Simulation summary

Within r2SCAN with HSE06 band edges, NiAs on GaP(001) (remark: this method failed a lab check: a barrier's change between two contacts on one III–V crystal; this method failed a lab check: a barrier's change between two nitrides or other such compounds on Si or Ge) is found to have a Schottky barrier height for electrons of 1.35 eV and a Schottky barrier height for holes of 0.880 eV.